Calculated properties

According to PW6B95-D3(BJ)//ωB97X-D3(BJ), the gas-phase ligand exchange MoO2Br2 + BCl3 → MoO2BrCl + BBrCl2 (remark: not checked against measurements) has a heat of reaction ΔH at 298 K of 17.5 kJ/mol.

According to ωB97M-V//ωB97X-D3(BJ), gas-phase Si2H6 activation by Rh(acac)(cod) leading to the oxidative addition product Rh(SiH3)2(acac)(cod) (acac: acetylacetonate, cod: 1,5-cyclooctadiene) (remark: this method missed its lab check on transition metals' reaction enthalpies) has a heat of reaction ΔH at 298 K of -43.2 kJ/mol, a reaction Gibbs free energy (T = 100 °C, p = 1 bar) of 20.6 kJ/mol, a reaction Gibbs free energy (T = 200 °C, p = 1 bar) of 38.0 kJ/mol, a reaction Gibbs free energy (T = 300 °C, p = 1 bar) of 55.3 kJ/mol and a reaction Gibbs free energy (T = 400 °C, p = 1 bar) of 72.5 kJ/mol.

According to PBE0-D3(BJ)//ωB97X-D3(BJ), the gas-phase reaction HfCpCl3 + Si(OOH)(OSiH3)3 → Hf(OOSi(OSiH3)3)CpCl2 + HCl (second reactant: a molecular model of a hydroperoxide; surface modeled: silica) (remark: not checked against measurements; the new group bends back onto the metal, which a surface may not allow) has a heat of reaction ΔH at 298 K of -12.1 kJ/mol.

According to r2SCAN-D4//ωB97X-D3(BJ), the gas-phase reaction Hf(CH3O)3Cp + HOSiH2OSiH2OH → Hf(OSiH2OSiH2OH)(CH3O)3 + CpH (second reactant: a molecular model of a pair of neighbouring silanols; surface modeled: silica) (remark: not checked against measurements; the new group bends back onto the metal, which a surface may not allow) has a heat of reaction ΔH at 298 K of -53.7 kJ/mol.